DFT results

Calculations on substitutional Pt on the Mg site (Pt_Mg) in Mg3CdTe4 (P-43m, No. 215) (ordered alloy) with r²SCAN+rVV10 (remark: this charge state isn't settled) yield a shortest Pt–Te bond length, q = +2 of 2.61 Å, a distance of the Pt atom from the lattice site, charge +2 of 0.11 Å, a shortest Pt–Te bond length, q = +1 of 2.62 Å, a distance of the Pt atom from the lattice site, charge +1 of 0.25 Å, a shortest Pt–Te bond length, q = 0 of 2.65 Å and a distance of the Pt atom from the lattice site, charge 0 of 0.25 Å.